{"compound": "Cd₂Pb₃Se₅", "space_group": "R3̄m", "system": "uniaxially strained by -1% along [112̄0]", "method": "PBEsol", "E(ε) − E(0) [meV atom⁻¹]": 0.522, "uniaxial stress σ (positive in tension) [GPa]": -0.599}
{"compound": "SnPbO₃", "space_group": "I4/mcm", "system": "+1.5% isotropic strain within the (001) plane", "method": "r2SCAN", "E(ε) − E(0) [meV atom⁻¹]": 4.609, "avg. in-plane stress (+ = tension) [GPa]": 3.889}
{"compound": "HfO₂", "space_group": "Pbcn", "system": "uniaxially strained by -0.75% along [001]", "method": "SevenNet-0 (machine-learned potential)", "E(ε) − E(0) [meV atom⁻¹]": 0.454, "uniaxial stress σ (positive in tension) [GPa]": -1.560}
{"compound": "Pt₂LaSrP₂", "space_group": "P3̄m1", "system": "(0001)-plane biaxial strain: +2%, cell clamped out of plane", "method": "r2SCAN", "remark": "doubtful", "E(ε) − E(0) [meV atom⁻¹]": 15.82}
{"compound": "wolframite-type NiMoO4", "space_group": "P2/c", "system": "-3% biaxial strain in the (001) plane, other dimensions held", "method": "SevenNet-l3i5 (machine-learned potential)", "E(ε) − E(0) [meV atom⁻¹]": 17.36, "avg. in-plane stress (+ = tension) [GPa]": -9.118}
{"compound": "Al₄NiCo₂Ru", "space_group": "P4/mmm", "system": "-1.2% isotropic strain within the (100) plane", "method": "SevenNet-0 (machine-learned potential)", "E(ε) − E(0) [meV atom⁻¹]": 1.539, "avg. in-plane stress (+ = tension) [GPa]": -1.670}
{"compound": "KRbC₂O₂", "space_group": "Cmcm", "system": "uniaxially strained by -3% along [010]", "method": "PBEsol", "E(ε) − E(0) [meV atom⁻¹]": 4.896, "uniaxial stress σ (positive in tension) [GPa]": -3.004}
{"compound": "Pd₂GdSi₂", "space_group": "I4/mmm", "system": "uniaxially strained by -4.5% along [001]", "method": "CHGNet 0.3.0 (machine-learned potential)", "E(ε) − E(0) [meV atom⁻¹]": 5.595, "uniaxial stress σ (positive in tension) [GPa]": -2.458}
{"compound": "SnTi₂PbO₆", "space_group": "Amm2", "system": "-1.5% strain along [100], no Poisson relaxation", "method": "SevenNet-l3i5 (machine-learned potential)", "E(ε) − E(0) [meV atom⁻¹]": 1.483, "uniaxial stress σ (positive in tension) [GPa]": -2.232}
{"compound": "scheelite-type MoBaO₄", "space_group": "I4₁/a", "system": "uniaxially strained by +3% along [100]", "method": "PET-MAD-S 1.6 (machine-learned potential)", "E(ε) − E(0) [meV atom⁻¹]": 2.293, "uniaxial stress σ (positive in tension) [GPa]": 1.497}
{"compound": "CoB", "space_group": "Pnma", "system": "+3% shear deformation between [100] and [010]", "method": "PET-MAD-S 1.6 (machine-learned potential)", "E(ε) − E(0) [meV atom⁻¹]": 3.850, "tangential stress [GPa]": 5.496}
{"compound": "Cd4Hg2SeSTe4", "space_group": "C222", "system": "-0.5% biaxial strain in the (001) plane", "method": "PBEsol", "E(ε) − E(0) [meV atom⁻¹]": 0.213, "avg. in-plane stress (+ = tension) [GPa]": -0.190}